{"formula": "Ta2O5 (amorphous, 4.7 surface OH per nm²)", "case": "surface O atom (bonded to Ta; accepting an H bond from N; 0.4 Å below the adsorbate-free surface's top heavy atom) beside reacted SiMe3(NMe2) (turned into C5H16NSi (with H from the slab, with no bond to the surface)), areal coverage of 0.79 per square nanometer", "xc": "r2SCAN+rVV10", "remark": "one small patch, and a learned potential made the glass; the surface is metastable, as it has a lower form; other products may be lower", "d(O–Ta) [Å]": 1.77, "H···A contact length of the accepted hydrogen bond (D = N) [Å]": 1.53}
{"formula": "adsorbate-free (100) surface of Si0.5Ge0.5 with p(2×2)-ordered tilted dimers", "case": "B atom (in BF2; bonded to 2 F, and to Ge of the surface) of reacted BF3 (split into BF2 (on Ge) and F (on Si)), areal coverage of 0.82 per square nanometer", "xc": "r2SCAN+rVV10", "remark": "one random arrangement of the alloy; other products may be lower", "d(B–F) [Å]": 1.32, "boron–germanium bond distance to the surface [Å]": 2.06, "height h above the top non-H atom of the adsorbate-free slab [Å]": 1.5}
{"formula": "amorphous SiO2 with 1.4 free OH per nm²", "case": "reaction Si* + 4 iPrOH(g) → Si vacancy holding 4 H + Si(OiPr)4(g) at a top Si atom (originally bonded to 4 O), 1.45 nm² cell", "xc": "HSE06-D3(BJ)//r2SCAN+rVV10", "remark": "r2SCAN+rVV10 missed its lab check on which materials etch; a state may be metastable; another Si also takes a fifth neighbour, which the equation doesn't show; one patch of a glass that a learned potential made; the site is in a strained three-membered ring; the surface is metastable, as it has a lower form", "net reaction energy per atom removed [eV]": -2.59}
{"formula": "LiF (100) surface", "case": "ligand transfer F* + SiCl(CH3)3 → Cl* + SiF(CH3)3, which hands Cl to a top Li atom (originally bonded to 5 F), surface area of 1.18 nm² per cell", "xc": "r2SCAN+rVV10", "remark": "the product has a lower form", "zero-point vibrational energy correction to the overall reaction energy, separated reactants to separated products [eV]": 0.04}
{"formula": "amorphous GaZnO_x (Ga/Zn = 1/5)", "case": "O atom (bonded to 4 Zn; 3.24 Å from the defect) at interstitial H (charge -1; as H on metal; nearest metals Zn at 1.6 Å, Zn at 1.8 Å, Zn at 3.0 Å, Zn at 3.0 Å and Zn at 3.2 Å)", "xc": "LAK on r2SCAN geometries", "remark": "such values missed their lab check; a learned potential made the glass; usually not the lowest form at this charge", "NQCC C_Q for ¹⁷O [MHz]": -2.22}
{"formula": "polar Pca2₁ phase of HfO2 with 12.5 cat.% Al and 6.25 cat.% Mo", "case": "zero stress, single Hf26Al4Mo2O64 SQS, homogeneous polarization switching via Pbcm, O ions crossing the cation planes", "xc": "LDA", "remark": "not checked against measurements", "energy barrier to polarisation reversal, ΔEb [meV per formula unit]": 154.6, "energy of the switched state referenced to the as-built state, dopants staying on the same sites [meV per formula unit]": -2.1, "spontaneous polarisation along c, taken as half the switched charge [μC/cm2]": 77.8}
{"formula": "a Si vacancy near the interface of SiO2 on 4H-SiC(11-20)", "case": "2.3 Å into the 4H-SiC from interface 1, at a site bonded to 4 C", "xc": "HSE06", "remark": "one site in one model", "net magnetic moment (spin only) in charge state -2 [μB]": 2, "shortest C-C distance across the vacancy in charge state -2 [Å]": 3.22, "largest atomic Hirshfeld spin population, on C, charge state -2 [μB]": 0.58}
{"formula": "CH2CHCH adsorbed on (110)-oriented, Al/Ir-terminated IrAl after predeposition of 3.9 Al atoms per nm²", "case": "in-plane cell area 1.02 nm²", "xc": "rev-vdW-DF2", "Bader charge on the adsorbate (net) [e]": -1.43, "adsorption-induced work function change [eV]": 0.06, "highest harmonic wavenumber of the adsorbate [cm^-1]": 3043}
{"formula": "amorphous InGaZnO4 (a-InGaZnO4)", "case": "interstitial H (charge 0; as H on metal; nearest metals Zn at 2.0 Å, Ga at 2.3 Å, Ga at 2.5 Å, Zn at 2.6 Å and Zn at 2.7 Å)", "xc": "HSE06", "remark": "not checked against measurements; a learned potential made the glass; the structure isn't a minimum in HSE06", "energy of this form relative to the mean of the charge states either side, positive when it is never stable, counting only the hydride at -1 [eV]": 2.15}
{"formula": "parallel bilayer of GaSe-type AlSe on GaSe in AbbA CaaC stacking", "case": "site order bottom to top, uppercase = anion, coherently strained layers", "xc": "optB86b-vdW", "remark": "not checked against measurements", "potential step ΔV (upper minus lower vacuum) [mV]": 48.6, "ω_shear (rigid layers) [cm^-1]": 14.3, "layer-breathing phonon frequency with the layers treated as rigid [cm^-1]": 27.4}
{"formula": "Al", "sg": "Fm-3m, no. 225", "case": "randomly distributed Cu_Al substitutional defects, c = 12.0/100 per lattice site", "xc": "LDA on PBEsol geometries", "density of states at the Fermi level [states/(eV atom)]": 0.38}
{"formula": "AlN", "case": "Hf_Al–Vac_N, charge +1, spin 1/2, about Cs symmetry, nucleus: Al with 4 N at 1.87 to 1.90 Å, 5.34 Å from the atom with the most spin, mean of 2 alike", "xc": "PBEsol on HSE06 geometries", "remark": "rough, as it's sensitive to the k-mesh; the isotropic part lacks core polarization", "²⁷Al isotropic hyperfine coupling constant [MHz]": 11.8, "axial part b of the aluminum-27 hyperfine interaction (A∥ = A_iso + 2b) [MHz]": 1.65}
{"formula": "second intermediate in In–Sb bond cleavage of In(OH)2(H2O)-SbH2 (InSb cluster model) by HCl in water", "case": "3 further explicit waters, etchant at 1 mol/L, its parts already together, a path on which the metal first binds the new group; at this point: with the bond whole and a new group other than water on the metal", "xc": "ωB97M-V/SMD//B3LYP-D4", "In-Cl WBO (newly formed bond)": 0.61}
{"formula": "diamond cubic Si", "sg": "Fd-3m", "case": "Se on Si's site next to interstitial H, charge 0, spin 1/2, about C3v symmetry, nucleus: Si with 4 Si at 2.35 to 2.36 Å, 5.84 Å from the atom with the most spin, mean of 3 alike", "xc": "DD-PBE0 on HSE06 geometries", "remark": "the cell is far too small for this state; the isotropic part lacks core polarization", "²⁹Si isotropic hyperfine coupling constant [MHz]": -18.9, "axial spin-dipolar term b of the ²⁹Si A-tensor (A∥ = a_iso + 2b) [MHz]": -0.33}
{"formula": "PdSi", "sg": "Pnma", "case": "free-standing 0.84 nm thick (100) film, 12 atomic layers, both faces Si-terminated and cut 0.97 Å above the next Pd layer", "xc": "PBEsol + non-self-consistent spin-orbit coupling on rescaled r2SCAN geometries", "density of states at the Fermi level [states/(eV atom)]": 0.287}
{"formula": "fluorinated β-Ga2O3(010), θ(F) = 11.6 nm⁻²", "case": "ligand transfer F* + CH3COCl → Cl* + CH3COF, which hands Cl to a top Ga atom (originally bonded to 3 F and 2 O), surface area of 1.37 nm² per cell", "xc": "ωB97M-V//r2SCAN+rVV10", "remark": "not checked against measurements; the surface is metastable, as it has a lower form", "E_ads before reaction (negative = bound) [eV]": -1.20}
{"formula": "the transition state of the gas-phase reaction CoCp(CO)2 + SiF(OSiH3)3 → CoF(CO)2 + Si(OSiH3)3(cyclo[CHCHCHCHCH])", "case": "triplet path, step 1 of 2; second reactant: a molecular model of a fluoride; surface modeled: silica", "xc": "ωB97X-D3(BJ)", "remark": "another of the model's groups binds in the highest saddle, which may lie too low", "Co–C separation for the bond that undergoes scission in the reaction [Å]": 2.23, "Co-C MBO (bond broken on reaction)": 0.76, "Si–F separation for the bond that undergoes scission in the reaction [Å]": 1.69, "Si-F MBO (bond broken on reaction)": 0.93, "d(Co–F) for the bond formed by the reaction [Å]": 3.04, "Mayer bond order (MBO) of the Co–F bond created during the reaction": 0.03}
{"formula": "clean m-HfO2(-111)", "case": "C atom (bonded to 3 H and N; C-N 1.43 Å) of intact adsorbed Ta(NMe2)5, areal coverage of 0.76 per square nanometer", "xc": "r2SCAN+rVV10", "remark": "partly dissociated, with a bond stretched by over 18%", "distance from C to its nearest bonded H neighbour [Å]": 1.09, "longest C–H bond [Å]": 1.10, "height h above the top non-H atom of the adsorbate-free slab [Å]": 1.6}
{"formula": "GaN", "case": "F_N–Mn_Ga, charge -1, spin 5/2, about C1 symmetry, nucleus: Mn with 3 N at 2.04 to 2.09 Å and 1 F at 2.09 Å, part of the defect and with the most spin", "xc": "DD-PBE0 on HSE06 geometries", "net spin within the atom's Voronoi cell [electrons]": 4.521}
{"formula": "initially bare ZrN(100), after adsorbing 2.4 O per nm²", "case": "reaction O(g) → O(surface), 0.84 nm² cell", "xc": "RPBE//r2SCAN+rVV10", "remark": "not checked against measurements; a rebuilt layer, which a real surface needn't reach", "mean energy change of the reaction on going from zero to this coverage [eV]": -5.98}
{"formula": "the reaction Cu(P(CH3)3)(acac)* → Cu(acac)* + P(CH3)3* on Al-terminated θ-CuAl2(001) precovered with 5.5 C2H5 per nm²", "case": "1.83 nm² cell, acac: acetylacetonate", "xc": "harmonic transition-state theory on RPBE//rev-vdW-DF2", "remark": "the surface itself rearranges; the layer rearranges into a higher form than its reference, and a lower one may exist; a lower path, on which other bonds change too, may exist; any barrier to entering the layer is left out; may be too fast, as any rise to the separated fragments isn't counted", "log10 of the reactive sticking coefficient at 300 °C, neglecting site blocking by the layer": -41.1}
{"formula": "amorphous oxide with a metal composition of In:Ga:Zn = 5:1:6", "case": "In atom (bonded to 5 O; 3.14 Å from the defect) at interstitial H (charge -1; as H on metal; nearest metals Zn at 1.7 Å, Zn at 1.8 Å, Zn at 2.9 Å, Zn at 2.9 Å and In at 3.1 Å)", "xc": "LAK on r2SCAN geometries", "remark": "such values missed their lab check, which had only other elements; a learned potential made the glass; usually not the lowest form at this charge", "C_Q (e²qQ/h) of ¹¹⁵In [MHz]": 197}
{"formula": "amorphous Al3O3N", "case": "one triplet O2 molecule, at one cell's lowest site, centred 2.13 Å from the nearest atom of the undisturbed glass, closest contact O to Al 2.28 Å", "xc": "PBE0-D3(BJ) on r2SCAN+rVV10 geometries", "remark": "not checked against measurements; a learned potential made the glass; bonds of the glass change; the search can miss sites where the gas takes an electron or reacts; the gas is partly an ion, which semilocal DFT favours", "dissolution energy (referenced to the free gas, negative if favorable) [eV]": 1.67}
{"formula": "Sb2Te3", "sg": "R-3m", "case": "tetradymite structure, in tension along [2-1-10], other stresses relaxed", "xc": "r2SCAN+rVV10", "strain perpendicular to both the pulling direction and [01-10] at 1% axial extension [%]": -0.4, "strain perpendicular to both the pulling direction and [01-10] at 2.5% axial extension [%]": -1.0, "strain perpendicular to both the pulling direction and [01-10] at 5% axial extension [%]": -2.2}